Computed values

Crystal, Symmetry, Method, Remark, Highest-frequency Γ mode without LO–TO splitting [cm^-1]
SnPb2CGe2, I-4m2, r2SCAN meta-GGA, without LO-TO splitting, 414